Simulation summary

| formula | space group | system | theory | isomer shift at Ir nuclei with respect to a metallic Ir absorber [mm/s] |
|---|---|---|---|---|
| orthorhombic Sc-Ir-Al compound ScIrAl | Pnma | 193Ir Mössbauer spectroscopy | r2SCAN | 1.83 |